{"compound": "CrN", "space_group": "P63/mmc", "method": "GW (G0W0@r2SCAN)", "computed least direct gap [eV]": 1.50, "computed band gap with spin-orbit coupling [eV]": 1.47, "quasiparticle weight at valence top": 0.69, "quasiparticle weight at conduction bottom": 0.69}
{"compound": "La3ONTe2", "space_group": "Pnma", "method": "r2SCAN+rVV10 shifted to the HSE06 gap", "refractive index at 589 nm (along a)": 2.93, "refractive index at 589 nm (along b)": 3.27, "refractive index at 589 nm (along c)": 2.88}
{"compound": "Mn4CoZnN2", "space_group": "P-6m2", "method": "r2SCAN", "elastic constant (C11) [GPa]": 234, "elastic constant (C12) [GPa]": 60.9, "elastic constant (C13) [GPa]": 68.6, "elastic constant (C33) [GPa]": 269, "elastic constant (C44) [GPa]": 90.2}
{"compound": "Pd4CuSb2", "space_group": "P4/mmm", "method": "r2SCAN", "absorption of a small sphere in water (400 to 700 nm) [μm²/μm³]": 30, "absorption of a small sphere in water (700 to 1350 nm) [μm²/μm³]": 4.9}